First-principles data

formula; space group; theory; remark; formation energy [eV/atom]
VRuGa; I4mm; MACE-MPA-0 (machine-learned potential); -; -0.35
lead zinc sulfide PbZn₃S₄; No. 215; DFT-r2SCAN; -; -0.72
calcium silver indium telluride Ca₂AgInTe₄; No. 121; DFT-PBEsol; -; -0.74
In7As2Bi5; R3m; N12; doubtful: it includes the strain energy of another functional's geometry; 0.07
zirconium titanium nitride Zr₃TiN₂; No. 38; rSCAN; doubtful: it includes the strain energy of another functional's geometry; -1.41
LiBiSSe; R3m; SCAN+rVV10; -; -0.79
intermetallic WRuNi₂; No. 123; DFT-HSE06; -; 0.05
intermetallic PdAuSn₄; No. 123; SevenNet-l3i5 (machine-learned potential); -; -0.25